Computed values

gas-phase electron-impact dissociative ionization e + SnF(NH2)3 → Sn(NH2)3⁺ + F + 2e / B2GP-PLYP-D3(BJ)//ωB97X-D3(BJ) (remark: not checked against measurements; a structure keeps a stray imaginary mode) / thermochemical threshold energy at 0 K 11.55 eV
gas-phase electron-impact dissociative ionization e + TaOBr2 → TaOBr⁺ + Br + 2e / CCSD(T)//ωB97X-D3(BJ) (remark: not checked against measurements) / thermochemical threshold energy at 0 K 12.38 eV
gas-phase dissociative ionization e⁻ + W(iPr)F5 → W(iPr)F4 + F⁺ + 2 e⁻ / r²SCAN-D4//ωB97X-D3(BJ) (remark: not checked against measurements) / thermochemical threshold energy at 0 K 22.17 eV
the gas-phase dissociative electron attachment e⁻ + FeBr(CO)2 → FeBr(CO)⁻ + CO / CCSD(T)//ωB97X-D3(BJ) (remark: not checked against measurements; a ground state's spin is unsure) / thermochemical threshold energy at 0 K -0.97 eV
reaction Fe(CO)3(N2)(g) + e⁻ → Fe(CO)3⁻(g) + N2(g) / B2GP-PLYP-D3(BJ)//ωB97X-D3(BJ) (remark: not checked against measurements; spin-contaminated; a ground state's spin is unsure) / thermochemical threshold energy at 0 K -1.13 eV
MoCl(NH2) + Cl⁻ channel of DEA to gaseous MoCl2(NH2) / r²SCAN-D4//ωB97X-D3(BJ) (remark: not checked against measurements) / thermochemical threshold energy at 0 K 0.68 eV
gas-phase dissociative electron attachment e⁻ + TaCl4(StBu) → TaCl3(StBu)⁻ + Cl / PBE0-D3(BJ)//ωB97X-D3(BJ) (remark: not checked against measurements) / thermochemical threshold energy at 0 K 1.99 eV
gas-phase Br⁺ formation via e⁻ + CoBr → Co + Br⁺ + 2e⁻ / CCSD(T)//ωB97X-D3(BJ) (remark: not checked against measurements; includes a large, rough spin-orbit shift) / thermochemical threshold energy at 0 K 15.18 eV
electron-induced breakup of a free CH2FCF3 molecule into structurally rearranged CF3CH2⁺, a neutral fluorine atom and 2 outgoing electrons, parent molecule: 1,1,1,2-tetrafluoroethane / PBE0-D3(BJ)//ωB97X-D3(BJ) / thermochemical threshold energy at 0 K 13.53 eV
polar dissociation of an isolated ZrI4 molecule to ZrI3⁺ and I⁻ by electron impact / B2GP-PLYP-D3(BJ)//ωB97X-D3(BJ) (remark: not checked against measurements) / thermochemical threshold energy at 0 K 7.95 eV
gas-phase DEA reaction WCl2Br3 + e⁻ → WClBr3⁻ + Cl / PBE0-D3(BJ)//ωB97X-D3(BJ) (remark: not checked against measurements) / thermochemical threshold energy at 0 K 0.49 eV
the gas-phase dissociative electron attachment e⁻ + SiH3(OiPr) → SiH3 + OiPr⁻ / PBE0-D3(BJ)//ωB97X-D3(BJ) (remark: not checked against measurements) / thermochemical threshold energy at 0 K 2.85 eV
the gas-phase dissociative ionization e⁻ + Mn(EtCp)2 → Mn(EtCp)⁺ + EtCp + 2 e⁻ / B2GP-PLYP-D3(BJ)//ωB97X-D3(BJ) (remark: not checked against measurements; a ground state's spin is unsure) / thermochemical threshold energy at 0 K 9.46 eV
the gas-phase dissociative ionization e⁻ + GeMe3(SiCl3) → GeMe3 + SiCl3⁺ + 2 e⁻ / ωB97M-V//ωB97X-D3(BJ) (remark: not checked against measurements) / thermochemical threshold energy at 0 K 11.13 eV
gas-phase ion-pair formation e⁻ + AcOnBu → CH3CH2CH2CHOC(O)CH3⁺ + H⁻ + e⁻, parent molecule: butyl acetate / ωB97M-V//ωB97X-D3(BJ) (remark: not checked against measurements) / thermochemical threshold energy at 0 K 9.79 eV
gas-phase dissociative electron attachment e⁻ + TiCp(NH2) → Ti(NH2)⁻ + Cp / ωB97M-V//ωB97X-D3(BJ) (remark: not checked against measurements) / thermochemical threshold energy at 0 K 3.66 eV
the gas-phase dissociative electron attachment e⁻ + Ta(NtBu)(NEt2) → Ta(NEt2)⁻ + NtBu / B2GP-PLYP-D3(BJ)//ωB97X-D3(BJ) (remark: not checked against measurements) / thermochemical threshold energy at 0 K 6.24 eV
electron-impact polar dissociation of CoS gas to S⁻ + Co⁺ / PBE0-D3(BJ)//ωB97X-D3(BJ) (remark: not checked against measurements) / thermochemical threshold energy at 0 K 9.14 eV
ionizing collision of an electron with a free OsF4 molecule producing OsF3 + F⁺ + 2e / B2GP-PLYP-D3(BJ)//ωB97X-D3(BJ) (remark: not checked against measurements; a ground state's spin is unsure) / thermochemical threshold energy at 0 K 21.61 eV
WOI + I⁻ channel of DEA to gaseous WOI2 / B2GP-PLYP-D3(BJ)//ωB97X-D3(BJ) (remark: not checked against measurements) / thermochemical threshold energy at 0 K 0.64 eV
the gas-phase dissociative electron attachment e⁻ + TiPhCl3 → TiCl3⁻ + Ph / ωB97M-V//ωB97X-D3(BJ) (remark: not checked against measurements) / thermochemical threshold energy at 0 K 0.31 eV
reaction Bi(SH)2(g) + e⁻ → Bi(SH)⁻(g) + SH(g) / r²SCAN-D4//ωB97X-D3(BJ) (remark: not checked against measurements) / thermochemical threshold energy at 0 K 0.63 eV
SiH2(SH) + H⁻ channel of DEA to gaseous SiH3(SH) / r²SCAN-D4//ωB97X-D3(BJ) (remark: not checked against measurements) / thermochemical threshold energy at 0 K 2.93 eV
reaction Ir(SiH3)(CO)(g) + e⁻ → Ir(CO)⁻(g) + SiH3(g) / r²SCAN-D4//ωB97X-D3(BJ) (remark: not checked against measurements) / thermochemical threshold energy at 0 K 1.57 eV
the gas-phase dissociative electron attachment e⁻ + Ti(NH2)(NMe2) → Ti(NMe2) + NH2⁻ / B2GP-PLYP-D3(BJ)//ωB97X-D3(BJ) (remark: not checked against measurements; a structure keeps a stray imaginary mode; a ground state's spin is unsure) / thermochemical threshold energy at 0 K 3.46 eV
dipolar dissociation (DD) channel e + Sc(SiH3)Cl2 → Cl⁻ + [Sc(SiH3)Cl]⁺ + e (gas phase, rearranged cation) / r²SCAN-D4//ωB97X-D3(BJ) (remark: not checked against measurements) / thermochemical threshold energy at 0 K 8.17 eV
gas-phase dissociative electron attachment e⁻ + IrCp(py) → IrCp⁻ + pyridine, py: pyridine / B2GP-PLYP-D3(BJ)//ωB97X-D3(BJ) (remark: not checked against measurements) / thermochemical threshold energy at 0 K 2.76 eV
the gas-phase ion-pair formation e⁻ + BHBr → BBr⁺ + H⁻ + e⁻ / r²SCAN-D4//ωB97X-D3(BJ) (remark: not checked against measurements) / thermochemical threshold energy at 0 K 11.69 eV
reaction GeH3(SiH3)(g) + e⁻ → GeH3⁻(g) + SiH3(g) / B2GP-PLYP-D3(BJ)//ωB97X-D3(BJ) (remark: not checked against measurements) / thermochemical threshold energy at 0 K 1.59 eV
polar dissociation of an isolated CHF2Cl molecule to CHF2⁺ and Cl⁻ by electron impact / B2GP-PLYP-D3(BJ)//ωB97X-D3(BJ) (remark: not checked against measurements) / thermochemical threshold energy at 0 K 8.73 eV
the gas-phase dissociative electron attachment e⁻ + IrF4 → IrF3 + F⁻ / CCSD(T)//ωB97X-D3(BJ) (remark: not checked against measurements) / thermochemical threshold energy at 0 K 0.46 eV
gas-phase ion-pair formation e⁻ + SiF3(dmp) → SiF3⁻ + dmp⁺ (rearranged) + e⁻, dmp: 3-dimethylaminopropyl / B2GP-PLYP-D3(BJ)//ωB97X-D3(BJ) (remark: not checked against measurements) / thermochemical threshold energy at 0 K 6.91 eV